First-principles data

With SevenNet-0 (machine-learned potential), we obtain for CdCuO8W2 (P2, No. 3) a volume of 13 Å³/atom. With PBE, we obtain for Hf2N6TaZr3 (P3m1, No. 156) ((0001) biaxial strain, ε = -4.5%) a volume of 11 Å³/atom. With EAM (force field), we obtain for TaW4 (C2/m, No. 12) ((001) biaxial strain, ε = +1.2%) a volume of 16 Å³/atom. Calculations on GaAlCO (P3m1) (at 5 GPa) with PBEsol yield a volume of 12 Å³/atom.